optB86b-vdW run on Ti3Ta2NbFe3Ru3 (space group Cmm2) finished: calculated energy band gap = 0.0 eV
RS-DDH run on Mg3Cd3Se2Te4 (space group P3m1), -0.5% biaxial strain in the (0001) plane finished: calculated energy band gap = 1.9 eV
r2SCAN0 run on Li2SbSe2Te2Y (space group P2/m, no. 10) finished: calculated energy band gap = 1.9 eV
HSE06 run on 2H-silicon carbide (space group P63mc, no. 186), under +4.5% shear between [11-20] and [1-100] finished: calculated energy band gap = 3.0 eV [expt.: unstrained SiC (2H, P63mc): band gap 3.2 eV]